Calculated properties

According to HSE06@PBE, SiGe (I-4m2) (+3% uniaxial strain along [110]) has a theoretical smallest direct gap of 0.931 eV.
According to GGA-PBE, HfSiO4 (#166) (+1.5% biaxial strain in the (0001) plane) has a theoretical smallest direct gap of 4.697 eV.
At the GGA-PBEsol level, 2H-CuAlO2 (+2.4% biaxial strain in the (0001) plane, other dimensions held) shows a theoretical smallest direct gap of 2.562 eV.
At the PBE0@PBE level, Hg2ZnTe3 (#5) (-2% biaxial strain in the (100) plane) shows a theoretical smallest direct gap of 1.611 eV.